formula; symmetry; case; method; result; expt.
BaLaSc2O5; P4/mmm, No. 123; -; DFT-PBE; "density ρ 5.48 g/cc; cohesive energy 6.55 eV per atom; D(E_F) 0.21 per eV per atom"; -
Cu2PdCl4; P21/c; -; r2SCAN+rVV10; volume 20.9 Å3/atom; -
CsInBiSb; Pc, No. 7; temperature: 300, doping: 20; a constant relaxation time in r2SCAN; "S (n-type, 10²⁰ cm⁻³, 300 K, constant τ) -92 uV/K; CRTA Seebeck coefficient α at a p-type carrier density of 10²⁰ cm⁻³ and 300 K 85 uV/K"; -
Na2PdS2; Cmc2_1, No. 36; -; DFT-HSE06; heat of formation -0.98 eV per atom; -
BaAg2(CN)4; I4/mmm, No. 139; compare: mixture; PBEsol against the same mixture; formation energy with respect to competing phases (PBEsol) 392 meV per atom; -
NaLiSi; P4/nmm; -; DFT-PBE; magnetic moment per atom 0.00 μB per atom; -
MgB2O4 (magnesium metaborate); I-4, No. 82; -; DFT-PBE; volume 8.5 Å3/atom; -
Ca2Mn5Al3; I4/mmm, No. 139; -; DFT-r2SCAN; "energy gain of noncollinear order over the lowest collinear state 43.0 meV per magnetic atom; energy gain of noncollinear order at fixed geometry 35.5 meV per magnetic atom; noncoplanar stabilization energy relative to the most stable coplanar or collinear spin configuration 0.0 meV per magnetic atom; stabilization energy of the most stable spin configuration found, collinear or not, relative to the trial's own configuration 43.0 meV per magnetic atom; spin-spin angle θ_ij of the nearest noncollinear pair 136 °; net magnetization per magnetic atom after relaxation of the spin directions 1.46 Bohr magnetons"; -
Ca2PbCl6; P-62m, No. 189; -; r2SCAN+rVV10; magnetic moment per atom 0.00 μB per atom; -
Ni5O8; R-3m; element: Li; r2SCAN+U; computed band gap after filling with lithium 0.35 eV; -
La5ScSb3; I4/mmm, No. 139; -; DFT-r2SCAN; magnetic moment per atom 0.24 μB per atom; -
Na3TlF6; C2/m, No. 12; -; DFT-r2SCAN; magnetic moment per atom 0.00 μB per atom; -
EuCu2Al2; I4/mmm, No. 139; -; DFT-r2SCAN; magnetic moment per atom 0.00 μB per atom; -
CsMoF6; C2/m, No. 12; -; DFT-PBE; heat of formation -2.70 eV per atom; CsMoF6 (phase not stated): formation enthalpy -2092 kJ/mol
La6Co13In; I4/mcm, No. 140; -; DFT-r2SCAN; "maximum on-site magnetic moment 1.89 Bohr magnetons; μ_0M 0.63 T; abs((N_↑ − N_↓)/(N_↑ + N_↓)) at E_F 24 %; energetic preference for ferromagnetism over the lowest-lying alternative ordering 10 meV per magnetic atom"; -
BaMn3O4; Pmn21; -; PBE+U; magnetic moment per atom 0.62 μB per atom; -
Co4P; P-421c; -; DFT-r2SCAN; computed electronic band gap 0.00 eV; -
MnCrS2; C2/m; -; DFT-r2SCAN; "maximum on-site magnetic moment 4.30 Bohr magnetons; abs((N_↑ − N_↓)/(N_↑ + N_↓)) at E_F 0.0 %; energetic preference for ferromagnetism over the lowest-lying alternative ordering -53 meV per magnetic atom"; -
ZnMnO2; Pna2_1, No. 33; -; PBE+U; "energy by which the lowest altermagnetic ordering is favored over its best non-AM competitor 12.6 meV per magnetic atom; average altermagnetic (AM) splitting of opposite-spin bands 0.013 eV; max. AM spin splitting 0.10 eV"; -
VWC2; R3m, No. 160; -; DFT-r2SCAN; volume 9.7 Å3/atom; -
Sr2MnSbO6; C2/m; -; r2SCAN+U; magnetic moment per atom 0.40 μB per atom; -
B2 PtAl; -; -; DFT-PBE; bulk modulus K 186 GPa; -
AsBr3Cl14; R3, No. 146; -; r2SCAN+D4; magnetic moment per atom 0.00 μB per atom; -
Na2Fe3O4N; P21; -; DFT-r2SCAN; volume 12.9 Å3/atom; -